{"compound": "tetragonal SrVHO₂", "space_group": "P4/mmm, #123", "method": "r2SCAN and HSE06", "electronic dielectric constant": 4.99, "ionic permittivity": 15.8, "optical refractive index": 2.23, "double refraction": 0.018, "below-bandgap Fresnel reflectance": 0.145, "α_e [Å³ per formula unit]": 7.70}
{"compound": "monoclinic MnHfO₄", "space_group": "P2/c, #13", "method": "r2SCAN+U and HSE06", "electronic dielectric constant": 5.89, "ionic permittivity": 19.2, "optical refractive index": 2.43, "double refraction": 0.194, "below-bandgap Fresnel reflectance": 0.173, "α_e [Å³ per formula unit]": 9.10}
{"compound": "orthorhombic CdBeSe₂", "space_group": "Pmc2₁, #26", "method": "DFT-HSE06", "electronic dielectric constant": 5.91, "optical refractive index": 2.43, "double refraction": 0.072, "below-bandgap Fresnel reflectance": 0.174, "α_e [Å³ per formula unit]": 13.3}
{"compound": "Ca2N2S", "space_group": "C2/c", "method": "DFT-HSE06", "electronic dielectric constant": 5.33, "optical refractive index": 2.31, "double refraction": 0.448, "below-bandgap Fresnel reflectance": 0.156, "α_e [Å³ per formula unit]": 12.2}
{"compound": "monoclinic Zn₂V₃O₈", "space_group": "C2/m, #12", "method": "DFT-HSE06", "electronic dielectric constant": 5.13, "optical refractive index": 2.26, "double refraction": 0.431, "below-bandgap Fresnel reflectance": 0.150, "α_e [Å³ per formula unit]": 19.1}
{"compound": "triclinic SrMg₂(AsO₄)₂", "space_group": "P-1, #2", "method": "DFT-r2SCAN", "electronic dielectric constant": 2.89, "ionic permittivity": 5.23, "optical refractive index": 1.70, "double refraction": 0.030, "below-bandgap Fresnel reflectance": 0.067, "α_e [Å³ per formula unit]": 15.4}
{"compound": "tetragonal MgAl₂SiN₄", "space_group": "I-42m, #121", "method": "DFT-r2SCAN", "electronic dielectric constant": 4.22, "ionic permittivity": 3.86, "optical refractive index": 2.05, "double refraction": 0.036, "below-bandgap Fresnel reflectance": 0.119, "α_e [Å³ per formula unit]": 10.4}
{"compound": "Pb2Cu(BO3)2", "space_group": "P21/c", "method": "DFT-HSE06", "electronic dielectric constant": 4.28, "optical refractive index": 2.07, "double refraction": 0.133, "below-bandgap Fresnel reflectance": 0.121, "α_e [Å³ per formula unit]": 17.4}
{"compound": "cubic Co₃MnS₄", "space_group": "P-43m, #215", "method": "DFT-HSE06", "electronic dielectric constant": 6.63, "optical refractive index": 2.58, "double refraction": 0.000, "below-bandgap Fresnel reflectance": 0.194, "α_e [Å³ per formula unit]": 24.1}
{"compound": "trigonal Sr₃TeS₂", "space_group": "P-3m1, #164", "method": "r2SCAN and r2SCAN+rVV10", "electronic dielectric constant": 4.77, "ionic permittivity": 5.81, "optical refractive index": 2.18, "double refraction": 0.023, "below-bandgap Fresnel reflectance": 0.138, "α_e [Å³ per formula unit]": 24.1}
{"compound": "MgGa2GeN4", "space_group": "I-42m", "method": "DFT-HSE06", "electronic dielectric constant": 4.89, "optical refractive index": 2.21, "double refraction": 0.028, "below-bandgap Fresnel reflectance": 0.142, "α_e [Å³ per formula unit]": 12.4}
{"compound": "orthorhombic Ca₂Bi₂O₇", "space_group": "Imma, #74", "method": "DFT-r2SCAN", "remark": "has imaginary modes", "electronic dielectric constant": 4.84, "optical refractive index": 2.20, "double refraction": 0.085, "below-bandgap Fresnel reflectance": 0.141, "α_e [Å³ per formula unit]": 20.8, "frequency of the highest polar LO mode [cm-1]": 721}